crystal  case  theory  mean bond length of Zr [Å]  mean bond length of O [Å]
t-ZrO2 (P42/nmc)  0% biaxial strain relative to the polar phase's (101) plane, lowest-energy orientation for this phase  r²SCAN+rVV10  2.153  2.153